According to one-shot HSE06 on r2SCAN+rVV10 orbitals and geometries, a freestanding rutile-type TiO₂ (P42/mnm) nanosheet with (101) faces and a thickness of 6 cation layers (2×1 cell, with 1 × (O replaced by 2 F) on each face per 50 Å² cell) (remark: not checked against measurements) has a γ_surf (mean of both faces, relative to the crystal and free HF and H2O at 0 K) of 0.5 J m⁻², an oxygen-to-fluorine substitution energy of the bare film per O replaced by 2 F (reactant HF, byproduct H₂O, negative if favorable) of -1.942 eV and an IE shift vs. bare film (from bulk Ev, avg. of both faces) of 0.76 eV.